La8Co3Ir in Cm, 193Ir Mössbauer spectrum
functional: r2SCAN meta-GGA
δ(Ir) relative to metallic Ir: 3.72 mm/s

MnPd<sub>4</sub>Ag in No. 12
functional: r2SCAN meta-GGA
V/N: 15.3 A^3/atom

Nb<sub>3</sub>SeBr<sub>7</sub> in No. 156
functional: r2SCAN+rVV10
energy offset between the first and second valence bands: 0.00 eV

Y<sub>4</sub>NiB<sub>14</sub> in No. 128
functional: r2SCAN meta-GGA
ε<sub>1</sub> at 633 nm: 0.16
imaginary part of the dielectric function at 633 nm: 13

Li3La2NpSe6 in C2/m
functional: r2SCAN+rVV10
hole eff. mass (12° from a): 4.8 m0
hole effective mass along the b axis: 8.2 m0
m<sub>h</sub> at 12° to the (001) plane normal: 12 m0

ScHf<sub>5</sub>Zr<sub>6</sub> in No. 65
functional: r2SCAN meta-GGA
interband imaginary permittivity ε″ at 0.5 eV: 46
interband imaginary permittivity ε″ at 0.75 eV: 36
interband imaginary permittivity ε″ at 1 eV: 36
interband imaginary permittivity ε″ at 1.25 eV: 30
interband imaginary permittivity ε″ at 1.5 eV: 24
interband imaginary permittivity ε″ at 2 eV: 15

LaNpO<sub>2</sub>Cl<sub>2</sub> in No. 99
functional: r2SCAN+U
minimum neptunium–oxygen bond distance d<sub>min</sub>: 2.37 angstrom
minimum lanthanum–oxygen bond distance d<sub>min</sub>: 2.38 angstrom
minimum neptunium–chlorine bond distance d<sub>min</sub>: 3.12 angstrom

ZnTe<sub>5</sub> in No. 65
functional: r2SCAN+rVV10
interband imaginary permittivity ε″ at 0.5 eV: 67
interband imaginary permittivity ε″ at 0.75 eV: 53
interband imaginary permittivity ε″ at 1 eV: 58
interband imaginary permittivity ε″ at 1.25 eV: 56
interband imaginary permittivity ε″ at 1.5 eV: 44
interband imaginary permittivity ε″ at 2 eV: 15